First-principles data

## MoW₂O₈ [Amm2], vanadium substitutional on tungsten (7-fold site), 1 in 6
r2SCAN results
a: 3.758 Å
unit-cell edge length b: 6.507 Å
cell parameter along the c axis: 10.17 Å
average distance from the impurity site to the 7 nearest atoms: 2.035 Å
atomic volume change ΔΩ/Ω_0: -0.815 %